Within vdW-DF-cx, a (101) film of RuNiSi4 (about 13 Å thick ({111} on the underlying cubic axes), with Ge for the outermost Si) is found to have a theoretical E_g of 0.00 eV.